formula	symmetry	case	method	remark	defect formation energy [eV]
La2ScPt3Si4	P-4m2	neutral point defect Pt_i, 30-atom cell, from the pure elements	GGA-PBEsol	-	1.05
Hf3SnSe8	P2/m	neutral point defect O_i, 24-atom cell, from the pure elements	r2SCAN+rVV10	doubtful: it includes the strain energy of another functional's geometry	-1.77
SnGe3Si6	Imm2	neutral O interstitial, 30-atom cell, from the pure elements	r2SCAN meta-GGA	-	-3.09
Ta6CN2	P-3m1	neutral point defect Vac_Ta (site 2 of 3), 36-atom cell, from the pure elements	SCAN+rVV10	doubtful: it includes the strain energy of another functional's geometry	2.75
In4Al4PAs7	R3m	neutral point defect Vac_Al (site 3 of 4), 48-atom cell, from the pure elements	r2SCAN meta-GGA	doubtful	3.83
Mg14YSn	P-6m2	neutral point defect Vac_Mg (next to 10 Mg and 2 Y), 32-atom cell, from the pure elements	rMS-RPBEl	doubtful: it includes the strain energy of another functional's geometry	1.17
β-KP2BiSe6	-	neutral point defect Vac_Se (site 6 of 6), 40-atom cell, from the pure elements	MS1	doubtful: it includes the strain energy of another functional's geometry	0.86
Zr3TiMoC5	Cm	neutral point defect O_i, 30-atom cell, from the pure elements	HSE06 hybrid DFT	doubtful: it includes the strain energy of another functional's geometry	0.88